Computed values

[HSE06 hybrid DFT] NaI₃O₈ (P4̄), P_O center (site 4 of 4), with 6.25% phosphorus: cell parameter a = 8.491 Å, c-axis lattice parameter = 5.910 Å, ⟨dNN⟩ at the dopant site = 2.400 Å, ΔV/V (per-atom volumes) = 7.152 %
[r2SCAN meta-GGA] Nb₅C₂ (P1̄): near-Fermi-level density of states (DOS, window half-width ≈ 0.4 eV) = 0.585 states/eV per atom
[HSE06 hybrid DFT] Zn₂Cu₂Eu₃P₄ (P3̄m1), Sb_P center (4-fold site), 1 of 12 replaced: near-Fermi-level density of states (DOS, window half-width ≈ 0.4 eV) = 0.047 states/eV per atom, spin polarization near EF = 89.99 %, total spin magnetic moment of the cell = 63 Bohr magnetons, largest atomic spin magnetic moment = 6.952 Bohr magnetons
[r2SCAN meta-GGA] Al₂Ga₄P₃As₃ (P4̄m2), Sn_Ga center (site 1 of 2), 1 of 16 replaced (remark: doubtful): ΔE_sub = 1.91 eV
[r2SCAN meta-GGA] Au2Cu3 (I4/mmm), (110) surface, 8.6 Å film: surface energy = 1.15 J m-2; vs experiment: Cu0.6Au0.4 (alloy): mean surface energy 0.93 J/m² (1123 K)
[mBEEF] Pt₃Mo (I4/mmm), (1 0 0) facet, film thickness 7.7 Å: work function = 5.47 eV
[DFT-LDA] Pt₇MnSi₂ (I4/mmm), (1 0 0) facet, film thickness 3.9 Å (remark: not the ground state; doubtful: it includes the strain energy of another functional's geometry): surface energy = 2.39 J m-2
[GGA-PBEsol] SnVBaF₆ (P1), neutral v_F center (site 5 of 6), 27-atom cell, chemical potentials of the pure elements: formation energy E_f = 4.44 eV
[GGA-PBEsol] Bi₂HgRb₂Cs₂ (R3̄m), (112̄0) facet, film thickness 6.4 Å: E_vac − E_VBM = 2.17 eV
[r²SCAN+SOC] CuAu₂Y₃Mg₃ (P6̄2m), (101̄0) facet, film thickness 6.5 Å: near-Fermi-level density of states (DOS, window half-width ≈ 0.2 eV) = 0.795 states/eV per atom
[r2SCAN meta-GGA] Mg2C3 (C2/m), W substituting for Mg, 1 in 16: ΔE_sub = 3.18 eV
[r2SCAN meta-GGA] Mo₂W₂Si₆GeC₉ (Pm), two dopants in close proximity (remark: doubtful: the cell's symmetry or starting geometry may have kept it from a lower structure): defect pairing energy (negative when pairing is favourable) = -1.049 eV
[HSE06 hybrid DFT] HfSi₂C₃ (Imm2), (1 0 0) facet, film thickness 6.4 Å: calculated Eg (direct) = 1.690 eV
[MACE-MPA-0 (machine-learned potential)] AlGaBa (P6̄m2): Hill shear modulus = 22.40 GPa, aggregate Young's modulus Y (VRH) = 55.33 GPa, elastic constant C11 = 67.44 GPa, elastic constant C12 = 20.18 GPa, elastic constant C13 = 19.01 GPa, elastic constant C33 = 61.97 GPa
[r2SCAN meta-GGA] SrHN (Cmcm), (0 0 1) facet, film thickness 10.8 Å: electron affinity (EA) = 1.10 eV
[HSE06+D3(BJ)] TaHfS₂Se₂ (Cm): near-Fermi-level density of states (DOS, window half-width ≈ 0.2 eV) = 0.292 states/eV per atom
[GGA-PBEsol] Pt₂Hf₂S₃Se₅, neutral V_Se center (site 3 of 3) in a sheet, 36-atom cell, chemical potentials of the pure elements: formation energy E_f = 1.48 eV
[GGA-PBEsol] MnSrF₆ (R3̄m), (112̄0) facet, film thickness 10.7 Å: surface energy = 0.18 J m-2
[r2SCAN meta-GGA] Bi₂Sr₂O₂S₃ (C2/m), (0 1 0) facet, film thickness 4.0 Å: electron affinity (EA) = 2.41 eV
[r²SCAN+SOC] Cu₂IrMg₄ (R3̄m), (0001) facet, film thickness 21.1 Å: near-Fermi-level density of states (DOS, window half-width ≈ 0.2 eV) = 0.484 states/eV per atom
[SCAN+rVV10] SnPdSe₄ (C2/m), N_Se center (next to 2 Pd and 1 Sn), 1 of 24 replaced: ΔE_sub = 3.12 eV
[HSE06 hybrid DFT] Al₂Ga₄As₅Sb (P1), neutral V_As center (site 1 of 5), 24-atom cell, chemical potentials of the pure elements (remark: doubtful: it includes the strain energy of another functional's geometry): formation energy E_f = 3.32 eV
[optB86b-vdW] InZn₂AgSr (Imm2), (1 0 0) facet, film thickness 8.6 Å (remark: doubtful: it includes the strain energy of another functional's geometry): surface energy = 0.87 J m-2
[HSE06 hybrid DFT] Zn₃MgS₂Se₂ (P3m1), Ga_Zn center (site 4 of 6), 1 of 18 replaced (remark: doubtful: it includes the strain energy of another functional's geometry): ΔE_sub = 1.93 eV